DFT results

samarium(0001) [P6$_{3}$/mmc] grown on tungsten disulfide (0001) [P6$_{3}$/mmc] by r²SCAN+rVV10 (remark: this method failed a lab check: work of separation) → work of separation 1.37 J/m^2
Nb$_{3}$Se$_{4}$(10-10) [P6$_{3}$/m] grown on InGaAs$_{2}$(100) [P-4m2] [zincblende (110)] by r²SCAN+rVV10 (remark: this method failed a lab check: work of separation) → work of separation 0.981 J/m^2
magnesium diboride (0001) [P6/mmm] grown on InGaN$_{2}$(100) [Pmc2$_{1}$] [wurtzite (11-20)] by r²SCAN+rVV10 (remark: this method failed a lab check: work of separation) → work of separation 3.02 J/m^2
Cu(111) on YF3(010) (β-YF3 structure) by r²SCAN+rVV10 (remark: this method failed a lab check: a work of adhesion's change between two substrates) → work of separation 0.390 J/m^2, adhesion work (no more than twice the surface energy of the metal) 0.393 J/m^2, equilibrium wetting angle θ$_{eq}$ 142 °
indium(001) [I4/mmm] grown on niobium(100) [Im-3m] by r²SCAN+rVV10 → work of separation 3.00 J/m^2, shortest interfacial contact distance 2.98 Å, work function of In minus that of Nb 0.328 eV
LiGa(100) [Fd-3m] grown on hafnium germanate (001) [I4$_{1}$/a] by r²SCAN+rVV10 (remark: this method failed a lab check: work of separation) → work of separation 1.18 J/m^2
I-42m Cu2CdSnTe4(001) on F-43m ScNiSb(100) by r²SCAN+rVV10 → work of separation 1.89 J/m^2, shortest interfacial contact distance 2.55 Å, interface dipole potential step ΔV 0.543 eV
P6/mmm CoSn(0001) on Pm-3m NiAl(111) by r²SCAN+rVV10 → work of separation 3.52 J/m^2, shortest interfacial contact distance 2.33 Å, work function of CoSn minus that of NiAl 0.328 eV
tungsten(110)/Al-terminated titanium aluminum carbide 312 (0001) by r²SCAN+rVV10 → work of separation 4.32 J/m^2, adhesion work (no more than twice the surface energy of the metal) 4.32 J/m^2, equilibrium wetting angle θ$_{eq}$ 84.0 °, interface spacing 2.20 Å
indium antimonide (110) [F-43m] grown on RbHoSe$_{2}$(10-14) [R-3m] by r²SCAN+rVV10 → work of separation 0.380 J/m^2, shortest interfacial contact distance 2.81 Å, interface dipole potential step ΔV 0.869 eV
indium(101) [I4/mmm] grown on titanium monoxide (20-1) [C2/m] by r²SCAN+rVV10 → work of separation 1.52 J/m^2, shortest interfacial contact distance 2.67 Å, work function of In minus that of TiO 1.15 eV
vanadium monoboride (010) [Cmcm] grown on copper(110) [Fm-3m], coincidence cell 3 by r²SCAN+rVV10 → work of separation 4.07 J/m^2, shortest interfacial contact distance 2.13 Å, work function of VB minus that of Cu -0.672 eV
dicobalt silicide (100) [Pnma] grown on lutetium(0001) [P6$_{3}$/mmc], coincidence cell 2 by r²SCAN+rVV10 → work of separation 4.66 J/m^2, shortest interfacial contact distance 2.31 Å, work function of Co$_{2}$Si minus that of Lu 0.460 eV
tantalum digermanide (0001) [P6$_{2}$22] grown on palladium monosilicide (101) [Pnma] by r²SCAN+rVV10 → work of separation 2.62 J/m^2, shortest interfacial contact distance 2.43 Å, work function of TaGe$_{2}$ minus that of PdSi -0.356 eV
dinickel silicide (001) [Pnma] grown on lead(100) [Fm-3m] by r²SCAN+rVV10 → work of separation 2.02 J/m^2, shortest interfacial contact distance 2.55 Å, work function of Ni$_{2}$Si minus that of Pb 0.896 eV
Fm-3m NaCl(100) on Pnma CaTiO3(010) by r²SCAN+rVV10 → work of separation 1.06 J/m^2, shortest interfacial contact distance 2.38 Å, interface dipole potential step ΔV -0.232 eV
strontium bromide (001) [P4/n] grown on indium phosphide (100) [F-43m] by r²SCAN+rVV10 → work of separation 0.376 J/m^2, shortest interfacial contact distance 2.65 Å, interface dipole potential step ΔV -0.406 eV
potassium iodide (100) [Fm-3m] grown on zinc selenide (100) [F-43m], coincidence cell 2 by r²SCAN+rVV10 → work of separation 0.277 J/m^2, shortest interfacial contact distance 2.72 Å, interface dipole potential step ΔV -1.06 eV
rhodium(111)/lithium phosphate (110) by r²SCAN+rVV10 (remark: this method failed a lab check: a work of adhesion's change between two substrates) → work of separation 0.740 J/m^2, adhesion work (no more than twice the surface energy of the metal) 0.744 J/m^2, equilibrium wetting angle θ$_{eq}$ 136 °
niobium triselenide (001) [P2$_{1}$/m] grown on CoGa(111) [Pm-3m], coincidence cell 2 by r²SCAN+rVV10 → work of separation 1.94 J/m^2, shortest interfacial contact distance 2.15 Å
diiron boride (101) [I4/mcm] grown on gold(111) [Fm-3m] by r²SCAN+rVV10 → work of separation 2.90 J/m^2, shortest interfacial contact distance 2.25 Å, work function of Fe$_{2}$B minus that of Au -1.02 eV
V$_{3}$Sb(110) [Pm-3n] grown on LiPb(01-12) [R-3m] by r²SCAN+rVV10 → work of separation 2.54 J/m^2, shortest interfacial contact distance 2.68 Å, work function of V$_{3}$Sb minus that of LiPb 0.0154 eV
strontium yttrium oxide (001) [Pnma] grown on barium titanate (110) [P4mm] by r²SCAN+rVV10 → work of separation 1.84 J/m^2, shortest interfacial contact distance 1.95 Å, interface dipole potential step ΔV -0.526 eV
hafnium silicate (110) [I4$_{1}$/amd] grown on aluminum tetraoxycarbide (010) [Cmc2$_{1}$] by r²SCAN+rVV10 → work of separation 1.13 J/m^2, shortest interfacial contact distance 1.86 Å, interface dipole potential step ΔV 0.757 eV
F-43m CdTe(100) on P41212 TeO2(101) by r²SCAN+rVV10 → work of separation 0.412 J/m^2, shortest interfacial contact distance 2.21 Å, interface dipole potential step ΔV 0.344 eV
scandium monosilicide (111) [Cmcm] grown on titanium nitride (100) [Fm-3m] by r²SCAN+rVV10 → work of separation 1.20 J/m^2, shortest interfacial contact distance 1.94 Å, work function of ScSi minus that of TiN 1.33 eV
tantalum(110) [Im-3m] grown on Cu$_{3}$Au(111) [Pm-3m], coincidence cell 4 by r²SCAN+rVV10 → work of separation 3.93 J/m^2, shortest interfacial contact distance 2.59 Å, work function of Ta minus that of Cu$_{3}$Au 0.0802 eV
tin monoxide (001) [P4/nmm] grown on silver pertechnetate (001) [I4$_{1}$/a] by r²SCAN+rVV10 → work of separation 0.564 J/m^2, shortest interfacial contact distance 2.89 Å, interface dipole potential step ΔV -1.58 eV
Cu$_{3}$Sn(100) [Pmmn] grown on molybdenum dioxide (100) [P4$_{2}$/mnm], coincidence cell 2 by r²SCAN+rVV10 → work of separation 1.05 J/m^2, shortest interfacial contact distance 1.93 Å, work function of Cu$_{3}$Sn minus that of MoO$_{2}$ -1.53 eV
PrHg(100) [Pm-3m] grown on strontium pyroniobate (010) [Cmc2$_{1}$] by r²SCAN+rVV10 (remark: this method failed a lab check: work of separation) → work of separation 1.98 J/m^2
tantalum(100) [Im-3m] grown on calcium telluride (100) [Fm-3m] by r²SCAN+rVV10 (remark: this method failed a lab check: work of separation) → work of separation 1.35 J/m^2
tungsten disilicide (110) [I4/mmm] grown on cobalt monogermanide (001) [C2/m] by r²SCAN+rVV10 → work of separation 3.77 J/m^2, shortest interfacial contact distance 2.13 Å, work function of WSi$_{2}$ minus that of CoGe 0.138 eV